DFT results

Within PBEsol ΔSCF on r2SCAN+rVV10 geometries, a Cl atom (in ClOV; bonded to V) of the adsorbed product of the step O-H* + O-VOCl2* → (O)2VOCl* + HCl (earlier: VOCl3 binds at O-H and loses Cl as HCl) on amorphous SiO2 with 4.1 OH per nm² (coverage 0.69 per nm²) (remark: its lab check passed, but had no case like this; one small patch, and a learned potential made the glass; the surface is metastable, as it has a lower form; the product may have lower forms) is found to have an EB(Cl 2p3/2) (adsorbate-free surface E_vac = 0, calibrated to one experimental line) of 205.48 eV. A Cl atom (in ClMoO2; bonded to Mo, and to Cu of the surface) of the adsorbed product of the step MoO2Cl2 → MoO2Cl* + Cl* on bare Cu(110) (coverage 0.93 per nm²) was studied in PBEsol ΔSCF on r2SCAN+rVV10 geometries (remark: its lab check passed, but had no case like this; not fully relaxed in its magnetic state; the product may have lower forms), where its Cl 2p3/2 binding energy (referenced to the Fermi level, calibrated to one measured line) equals 199.03 eV. A Cl atom (in ClH2Si; bonded to Si) of reacted SiH2Cl2 (split into ClH2Si (on O) and Cl (on Zn)) on hydroxylated w-ZnO(0001) with a bridging OH coverage of 5.6 nm⁻² (surface coverage 0.92 nm⁻²) was studied in r2SCAN ΔSCF on r2SCAN+rVV10 geometries (remark: its lab check passed, but had no case like this; the slab has an unscreened polarization field; the slab's own field lowers the top's lines by roughly 0.2 eV against the substrate's; other products may be lower), where its EB(Cl 2p3/2) (adsorbate-free surface E_vac = 0, calibrated to one experimental line) equals 203.16 eV.